Calculated properties

reaction MoH2(EtCp)2* → MoH2(cyclo[C(CH2CH2)CHCHCHCH])(EtCp)* + H* on Mo(110) precovered with 9.1 O per nm², 1.75 nm² cell by r2SCAN+rVV10//rev-vdW-DF2 (remark: the same calculation in rev-vdW-DF2 missed its lab check on clean surfaces' barriers) → apparent activation energy relative to the gas-phase reactant -2.98 eV, ΔETS relative to the clean surface (gas-phase reference for both) 1.53 eV
elementary step BH3(ad) → BH2(ad) + H(ad) on acac-modified Ir(111) (ligand density 1.9 nm⁻²), 1.61 nm² cell, acac: acetylacetonate by r2SCAN+rVV10//rev-vdW-DF2 (remark: the same calculation in rev-vdW-DF2 missed its lab check on clean surfaces' barriers; any barrier to entering the layer is left out; the saddle is mainly another motion than the bond's breaking; further bonds break past the saddle) → apparent activation energy relative to the gas-phase reactant -2.99 eV
the reaction O2* → 2 O* on Rh(111) precovered with 1.3 hfac per nm², 1.57 nm² cell, hfac: hexafluoroacetylacetonate by rev-vdW-DF2 (remark: this method missed its lab check on clean surfaces' barriers; any barrier to entering the layer is left out) → apparent activation energy relative to the gas-phase reactant -1.57 eV
dissociation of adsorbed HCl into Cl* and H* on Ru(0001) at a Cl precoverage of 6.9 nm⁻², 1.02 nm² cell by optB88-vdW//rev-vdW-DF2 (remark: the same calculation in rev-vdW-DF2 missed its lab check on clean surfaces' barriers; any barrier to entering the layer is left out; the saddle is mainly another motion than the bond's breaking) → apparent activation energy relative to the gas-phase reactant 0.10 eV